Calculated properties

Rb2Li2ZrTe4 [C222, No. 21]; r2SCAN; hole effective mass m_h* harmonically averaged over directions 0.714 m_0
CsIO3 [R3m, No. 160]; PBEsol; lowest zone-center optical phonon frequency (negative if imaginary) 81.14 cm-1; average lattice thermal conductivity at room temperature 1.152 W m⁻¹ K⁻¹; phonon thermal conductivity perpendicular to the c-axis at room temperature 1.206 W m⁻¹ K⁻¹; κ_L along the c axis at room temperature 1.042 W m⁻¹ K⁻¹; average lattice thermal conductivity of the isotopically pure crystal at room temperature 1.154 W m⁻¹ K⁻¹
SnSi3Ge6 [Cm, No. 8], P = 4 GPa; PBEsol (remark: without LO-TO splitting); highest optical phonon frequency at Γ 417 cm-1
HgZn4S2Te3 [R3m, No. 160]; Stillinger-Weber (force field); elastic stiffness c44 22.79 GPa; Poisson's ratio (Hill) 0.344; polycrystalline P-wave velocity 4.468 km s⁻¹; aggregate shear-wave velocity V_S 2.181 km s⁻¹; θ_D from elastic constants 247.2 K
AlGa3AsSb3 [Pmm2]; LDA; V/N 26.3 Å^3/atom
HfTeH2 [R3m, No. 160]; PBEsol0; calculated band gap 1.34 eV
TiFeCoGa [F-43m, No. 216]; TPSS; calculated band gap 0.00 eV
MgZrTa [Cmme, No. 67]; PET-OMAD-S (machine-learned potential); lowest zone-center optical phonon frequency (negative if imaginary) 29.52 cm-1